First-principles data

compound	system	theory	remark	C_Q(¹¹⁵In) [MHz]
amorphous In-Zn-O with In:Zn = 5:1	In atom (bonded to 5 O at 2.07 to 2.20 Å), defect-free, quenched sample 5	LAK on r2SCAN geometries	such values missed their lab check, which had only other elements; a learned potential made the glass	120